Computed values

LAK ΔSCF on r2SCAN geometries gives a Ru atom (bonded to 9 Ru at 2.54 to 2.75 Å and 1 Hf at 2.69 Å; in the electrode's outer plane) in a stack of Ru(0001)/a-HfO2/Ru(0001) (remark: atoms' shifts narrowly missed their lab check; one small model of the interface; the stack has a lower, rebuilt form) a ΔBE (Ru 3d, Fermi-referenced solid minus vacuum-referenced RuO4 gas) of -15.76 eV and a Ru 3d chemical shift from the mean binding energy in the electrode interior of -0.52 eV.

r2SCAN ΔSCF gives a Ru atom (bonded to 1 F at 2.42 Å and 9 Ru at 2.57 to 2.77 Å; bonded to the added F; in the electrode's outer plane) at F on O's site (2.4 Å into the amorphous SiO2 from the electrode's outer plane) in a stack of sandwich of non-crystalline SiO2 between ruthenium (0001) slabs enriched in oxygen by 1.1 atoms per nm² (remark: atoms' shifts narrowly missed their lab check; one small model of the interface) a ΔBE (Ru 3d, Fermi-referenced solid minus vacuum-referenced RuO4 gas) of -15.55 eV and a ΔEB(Ru 3d) relative to the electrode-interior average without the defect of -0.43 eV.